* CGeSiSn (space group I2₁2₁2₁), +2% strain along [010], no Poisson relaxation: DFT-PBEsol (remark: doubtful) hole conductivity effective mass (directional harmonic mean) 0.476 m_e
* C₈H₂I₄O₄ (space group C2/m), pressurized to 4.5 GPa: r2SCAN+D3(BJ) hole conductivity effective mass (directional harmonic mean) 0.699 m_e
* C₄₆H₂₆Br₆N₈O₁₂ (space group P-1), pressurized to 1 GPa: rVV10 (remark: doubtful) hole conductivity effective mass (directional harmonic mean) 4.547 m_e
* C₂O₆SrZn (space group R-3): PBEsol+D3 hole conductivity effective mass (directional harmonic mean) 2.518 m_e
* C₂₂F₁₄ (space group P2₁/c): r2SCAN+D3(BJ) hole conductivity effective mass (directional harmonic mean) 2.031 m_e
* K₂O₆PoZr (space group Fm-3m): SCAN+rVV10 (remark: doubtful) hole conductivity effective mass (directional harmonic mean) 1.463 m_e
* Cs₂F₆NaRh (space group Fm-3m): DFT (LDA) (remark: doubtful) hole conductivity effective mass (directional harmonic mean) 8.073 m_e
* LiTaO3 (space group Fd-3m): DFT-PBEsol hole conductivity effective mass (directional harmonic mean) 1.250 m_e